r2SCAN predicts that ZrRhZn4 in F-43m has a magnetic moment at the Zr site of 0.43 μB and a magnetic moment at the Rh site of 0.19 μB.